Q: What does r2SCAN give for an In-on-Zn substitution in N6Zn (#1) (1/4 substitution)?
A: The length of lattice vector a is 5.720 Å, the cell parameter along the b axis is 6.102 Å, the c lattice constant is 7.975 Å, the ⟨d⟩ from the doped site to its 4 NNs is 2.305 Å and the change in cell volume per atom is 4.075 %.

Task: estimate the r2SCAN result for Ir substituting for Hf in rock-salt HfC (Fm-3m) (1 in 16).
Answer: length of lattice vector a 4.622 Å, ⟨d⟩ from the doped site to its 6 NNs 2.315 Å and change in cell volume per atom -1.235 %

Task: estimate the r2SCAN result for C substituting for P in Na3Sr3P2Sb (P31m) (1 in 6).
Answer: length of lattice vector a 7.766 Å, c lattice constant 4.670 Å, ⟨d⟩ from the doped site to its 9 NNs 3.163 Å and change in cell volume per atom -0.835 %

Task: estimate the r2SCAN result for a Pb-on-In substitution (site 1 of 3) in Al2As7In5 (#119) (1/10 substitution).
Answer: length of lattice vector a 4.248 Å, c lattice constant 42.21 Å, ⟨d⟩ from the doped site to its 4 NNs 2.771 Å and change in cell volume per atom 1.756 %

Task: estimate the r2SCAN result for Ba2Ge4IrPt3 (#115).
Answer: length of lattice vector a 4.416 Å and c lattice constant 10.61 Å

Task: estimate the r2SCAN result for Ga2LaSc (#123).
Answer: length of lattice vector a 3.550 Å and c lattice constant 7.123 Å

Task: estimate the r2SCAN result for Cd substituting for Ga in MnFeNiGa (F-43m) (1 in 8).
Answer: length of lattice vector a 5.754 Å, ⟨d⟩ from the doped site to its 8 NNs 2.579 Å and change in cell volume per atom 1.915 %

Q: What does r2SCAN give for Nb3Mo3Al2C4 (P3m1)?
A: The length of lattice vector a is 3.076 Å and the c lattice constant is 18.92 Å.

Q: What does r2SCAN give for Cd4STe3 (#115)?
A: The length of lattice vector a is 4.533 Å and the c lattice constant is 12.66 Å.

Task: estimate the r2SCAN result for O7Si2VZr (#5).
Answer: length of lattice vector a 6.547 Å, cell parameter along the b axis 8.508 Å and c lattice constant 4.730 Å

Q: What does r2SCAN give for Al3GaGe2W3 (#5)?
A: The length of lattice vector a is 4.829 Å, the cell parameter along the b axis is 8.358 Å, the c lattice constant is 6.672 Å, the ρ_calc is 10.45 g/cc, the ⟨d_NN⟩ is 2.603 Å and the angle β between the conventional lattice vectors a and c is 90.37 deg.

Q: What does PBEsol give for a (101) film of CuGa2Te4 (film thickness ~10 Å, plane indexed on the ordered lattice)?
A: The length of lattice vector a is 5.684 Å, the cell parameter along the b axis is 13.45 Å, the ⟨d_NN⟩ is 2.555 Å and the distance between the outermost atomic planes is 9.179 Å.

Q: What does rVV10 give for Ga8S2Se3Te3 (#8)?
A: The length of lattice vector a is 33.45 Å, the cell parameter along the b axis is 3.930 Å and the c lattice constant is 6.760 Å.

Q: What does r2SCAN give for Ti substituting for V (site 1 of 3) in V5Rh4Pd (P4/mmm) (20% Ti)?
A: The length of lattice vector a is 2.740 Å, the c lattice constant is 18.33 Å, the ⟨d⟩ from the doped site to its 12 NNs is 2.716 Å and the change in cell volume per atom is 1.935 %.

Q: What does PBEsol give for an In-on-Zn substitution (next to 1 Pd and 9 Zn) in LaPdZn11 (#2) (1/22 substitution)?
A: The length of lattice vector a is 5.095 Å, the cell parameter along the b axis is 6.840 Å, the c lattice constant is 6.860 Å, the ⟨d⟩ from the doped site to its 10 NNs is 2.823 Å and the change in cell volume per atom is 2.269 %.

Task: estimate the r2SCAN result for a vanadium-on-W substitution in Ge2W (#139) (1/9 substitution).
Answer: length of lattice vector a 3.317 Å, c lattice constant 8.177 Å, ⟨d⟩ from the doped site to its 10 NNs 2.688 Å and change in cell volume per atom -0.462 %